{"formula": "chlorinated rutile TiO2(110), with 2.6 terminal Cl and 2.6 bridging Cl per nm²", "case": "etch step *TiCl2 + *O + HF(g) + H2O(g) → *TiCl2-F + *O-H + H2O(g) (HF splitting its H-F bond over TiCl2 and O, with H2O as the proton's relay), at a site where one Ti atom starts bonded to O at 1.83, O at 1.84, O at 1.96, O at 2.01, Cl at 2.47, Cl at 2.50 Å, 1.15 nm² cell", "xc": "r2SCAN+rVV10", "remark": "includes the strain of a crowded layer; other bonds change too; sensitive to the slab's thickness; the product isn't quite the equation's", "zero-point correction to the reaction energy (from the separated reactants to the separated products) [eV]": 0.14}
{"formula": "Si(111), with one H on each top Si atom", "case": "etch step (*Si)2SiF2 + H2O2(g) → (*Si)SiF2(OH) + *Si(OH) (H2O2 breaking the Si-Si back bond; once the site has reacted with 1 HF), 1.15 nm² cell", "xc": "r2SCAN+rVV10", "zero-point correction to the reaction energy (from the separated reactants to the product) [eV]": 0.08}
{"formula": "H-terminated Ge(001)-(2×1)", "case": "reaction SiH2(g) + H* → SiH3* (insertion in a surface bond) at a surface Sn atom next to Ge, slab model with a 2.56 nm² lateral cell", "xc": "r2SCAN+rVV10", "remark": "a structure isn't fully relaxed", "zero-point correction to the reaction energy (from the separated reactants to the product) [eV]": 0.18}
{"formula": "otherwise clean Si(001)-(2×1) with rebonded SB step edges", "case": "reaction CH3* + H* → CH4(g) (recombinative desorption) at the two atoms of the upper terrace's last dimer (Ge-CH3 and Ge-H), slab model with a 4.73 nm² lateral cell", "xc": "r2SCAN+rVV10", "remark": "a structure isn't fully relaxed; other bonds change too; the steps were kept buckled, though a level form with spins is lower in some methods; the surface rearranged as it relaxed", "zero-point correction to the reaction energy (to the separated products) [eV]": 0.01}
{"formula": "InN(0001)-(2×2) with N_ad atoms on an otherwise H-covered surface", "case": "reaction NH2* + H* → NH3(g) (recombinative desorption) at an adatom and the nearest rest atom (N-H and In-NH2), slab model with a 1.30 nm² lateral cell", "xc": "r2SCAN+rVV10", "remark": "a structure isn't fully relaxed", "zero-point correction to the reaction energy (to the separated products) [eV]": -0.06}
{"formula": "bare TiN(100)", "case": "reaction RuO4 → RuO3* + O* (dissociative adsorption), 1.16 nm² cell", "xc": "r2SCAN+rVV10", "remark": "other bonds change too", "zero-point correction to the reaction energy (from the separated reactants to the product) [eV]": 0.01}
{"formula": "hydroxylated rutile SnO2(110), with 4.7 terminal OH and 4.7 bridging OH per nm²", "case": "etch step *Sn + *OH + HCl(g) → *Sn-Cl + H2O(g) (HCl turning OH into H2O), periodic surface cell, 1.29 nm² in area", "xc": "r2SCAN+rVV10", "remark": "sensitive to the slab's thickness", "zero-point correction to the reaction energy (from the separated reactants to the separated products) [eV]": 0.05}
{"formula": "clean Ti(0001) surface", "case": "etch step HCl(g) → Cl (on 3 Ti) + H (on 3 Ti) (HCl breaking its H-Cl bond), periodic surface cell, 1.19 nm² in area", "xc": "r2SCAN+rVV10", "remark": "r2SCAN+rVV10's magnetism here may be an artefact", "zero-point correction to the reaction energy (from the separated reactants to the product) [eV]": 0.04}
{"formula": "W(110) with 0.9 Cl/nm² on the terrace", "case": "etch step *WCl5 + *Cl → WCl6(g) (the W is an adatom, and takes Cl from the terrace), periodic surface cell, 1.13 nm² in area", "xc": "r2SCAN+rVV10", "remark": "the initial surface has a lower form", "zero-point correction to the reaction energy (to the separated products) [eV]": 0.00}
{"formula": "Re(0001) with 1.0 F per nm² on its terrace", "case": "etch step *Re + *F → ReF(g) (the Re is an adatom, and takes F from the terrace), 1.05 nm² cell", "xc": "r2SCAN+rVV10", "remark": "the open-shell product is less sure", "zero-point correction to the reaction energy (to the separated products) [eV]": -0.04}
{"formula": "hydrogenated amorphous silicon nitride (SiN:H) with 20% H (modelled as Si44N62H26)", "case": "reaction Si-N + CH3OH → Si-OCH3 + H-N of one molecule with one Si-N bond, at one 1.76 Å bond picked as typical, with the attacked Si bonded to 4 N, and the leaving N to 3 Si at angles of 120° and 122° to the bond", "xc": "r2SCAN+rVV10", "remark": "the glass is a bond-switching model; the attacked bond doesn't fully break; includes a lasting rearrangement of the glass", "zero-point correction to the reaction energy (from the free gas and the empty glass) [eV]": 0.14}
{"formula": "α-cristobalite SiO2(101) with 4.9 single Si-OH groups per nm²", "case": "reaction O-Hf(MeCp)2(OMe)* + H → O-Hf(MeCp)2* + MeOH (ligand's removal by a hydrogen atom; following O-H* + Hf(MeCp)2Me(OMe) → O-Hf(MeCp)2(OMe)* + CH4; the grafted Hf is bonded to one O of the surface), slab model with a 1.63 nm² lateral cell", "xc": "r2SCAN+rVV10", "zero-point correction to the reaction energy (from the separated reactants to the separated products) [eV]": 0.24}
{"formula": "AlN with an amorphous structure", "case": "reaction Al-N + H2 → Al-H + H-N of one molecule with one Al-N bond, attack at Al 4-fold coordinated by N, leaving N 3-fold coordinated by Al at 107° and 136° to the reacting bond, one 1.79 Å bond chosen for low product energy", "xc": "r2SCAN+rVV10", "remark": "a learned potential made the glass; other bonds change too; the attacked bond doesn't fully break", "zero-point correction to the reaction energy (from the free gas and the empty glass) [eV]": 0.27}
{"formula": "Si36O75H6 model of amorphous SiO2 with a 1:6 OH-to-Si ratio", "case": "reaction Si-O + HF → Si-F + H-O of one molecule with one Si-O bond, representative scissile bond of 1.61 Å, attacked Si center 4-fold coordinated by O, departing O 2-fold by Si with a bond angle of 156°", "xc": "r2SCAN+rVV10", "remark": "the glass is a bond-switching model; the attacked bond doesn't fully break", "zero-point correction to the reaction energy (from the free gas and the empty glass) [eV]": 0.11}
{"formula": "bixbyite In2O3(111) after fluorination to 3.4 bridging F atoms per nm²", "case": "etch step *InF2 + HCl(g) → *InF2-Cl + H (on 1 O) (HCl splitting its H-Cl bond), simulation box with 1.78 nm² in-plane area", "xc": "r2SCAN+rVV10", "zero-point correction to the reaction energy (from the separated reactants to the product) [eV]": 0.14}
{"formula": "fluorinated monoclinic ZrO2(-111), with 18.0 F per nm²", "case": "etch step *ZrF4 + *O + HF(g) + H2O(g) → *ZrF4-F + *O-H + H2O(g) (HF splitting its H-F bond over ZrF4 and O, with H2O as the proton's relay), at a site with one Zr that starts bonded to O at 1.97, O at 1.99, O at 2.24, F at 2.02, F at 2.07, F at 2.16 and F at 2.36 Å, 1.33 nm² cell", "xc": "r2SCAN+rVV10", "remark": "the surface is metastable, as it has a lower form", "zero-point correction to the reaction energy (from the separated reactants to the separated products) [eV]": 0.11}
{"formula": "Y2O3 with an amorphous structure", "case": "reaction Y-O + H2O → Y-OH + H-O of one molecule with one Y-O bond, at one 2.18 Å bond picked as typical, with the attacked Y bonded to 6 O, and the leaving O to 5 Y at angles of 85°, 103°, 118° and 150° to the bond", "xc": "r2SCAN+rVV10", "remark": "a learned potential made the glass; other bonds change too; the molecule falls apart with no barrier; the attacked bond doesn't fully break", "zero-point correction to the reaction energy (from the free gas and the empty glass) [eV]": 0.11}
{"formula": "a-Si3N4 surface at coverages of 4.3 nm⁻² for NH2 and 4.3 nm⁻² for NH", "case": "etch step (*N)2SiF2 + HF(g) + H2O(g) → (*N)SiF3 + *NH + H2O(g) (HF breaking the Si-N back bond, with H2O as the proton's relay; once the site has reacted with 1 HF), Si site with initial bond lengths Si-F 1.59, 1.61 Å and Si-N 1.73, 1.75 Å, breaking the 1.73 Å bond, 1.16 nm² cell", "xc": "r2SCAN+rVV10", "remark": "its edge-sharing tetrahedra may be unusually reactive; one patch of a glass that a learned potential made; one site of one small amorphous model; the surface is metastable, as it has a lower form", "zero-point correction to the reaction energy (from the separated reactants to the separated products) [eV]": 0.13}
{"formula": "otherwise clean Si(001)-(2×1) with one subsurface C atom directly below the reaction site", "case": "reaction Cl* + H* → HCl(g) (recombinative desorption) at neighbouring atoms of two dimers in one row (Si-Cl and Si-H), slab model with a 2.36 nm² lateral cell", "xc": "r2SCAN+rVV10", "remark": "a bare dimer is flat rather than buckled in some state; a state with two lone dangling bonds may have a lower, spin-polarized form", "zero-point correction to the reaction energy (to the separated products) [eV]": -0.09}
{"formula": "H-terminated Si(001)-(2×1)", "case": "reaction Cl(g) + H* → HCl(g) (abstraction by a radical) at a surface Ge atom next to Ge, slab model with a 2.36 nm² lateral cell", "xc": "r2SCAN+rVV10", "zero-point correction to the reaction energy (from the separated reactants to the separated products) [eV]": -0.02}
{"formula": "Ir(111) with 8.8 F/nm² on the terrace", "case": "etch step *IrF3 + *F → IrF4(g) (the Ir is an adatom, and takes F from the terrace), periodic surface cell, 1.02 nm² in area", "xc": "r2SCAN+rVV10", "remark": "the open-shell product is less sure", "zero-point correction to the reaction energy (to the separated products) [eV]": -0.02}
{"formula": "clean Si(001)-(2×1) under +1.5% biaxial strain", "case": "reaction S (adatom) + Si (top layer) → S (top layer) + Si (adatom) (an adatom's exchange into the top layer), slab model with a 2.44 nm² lateral cell", "xc": "r2SCAN+rVV10", "remark": "a bare dimer is flat rather than buckled in some state; on this stretched face a flat dimer may be lower", "zero-point correction to the reaction energy [eV]": -0.04}
{"formula": "hydrogenated amorphous silicon carbonitride (SiCN:H) with 39% H (modelled as Si36N22C28H54)", "case": "reaction Si-N + HF → Si-F + H-N of one molecule with one Si-N bond, at one 1.79 Å bond picked for a low product, with the attacked Si bonded to 4 N, and the leaving N to 3 Si at angles of 112° and 127° to the bond", "xc": "r2SCAN+rVV10", "remark": "the glass is a bond-switching model; the molecule splits at another bond first", "zero-point correction to the reaction energy (from the free gas and the empty glass) [eV]": 0.13}
{"formula": "hydroxylated monoclinic HfO2(-111), with 2.3 terminal OH and 2.3 bridging OH per nm²", "case": "reaction O-H* + SiCl4 → O-SiCl3* + HCl (first ligand exchange), 1.31 nm² cell", "xc": "r2SCAN+rVV10", "zero-point correction to the reaction energy (from the separated reactants to the separated products) [eV]": -0.09}